First-principles data

DD-PBE0 on HSE06 geometries predicts that a pair made of silicon on the aluminum site and a vacancy on the aluminum sublattice in alpha-aluminum oxide (R$\bar{3}$c, #167) (charge -1, spin 1/2, about C1 symmetry, nucleus: Al with 6 O at 1.91 to 1.93 Å, part of the defect, 3.75 Å from the atom with the most spin) (remark: the isotropic part lacks core polarization) has an isotropic ²⁷Al HFCC of -0.32 MHz and an axial part b of the aluminum-27 hyperfine interaction (A∥ = A$_{iso}$ + 2b) of 0.37 MHz.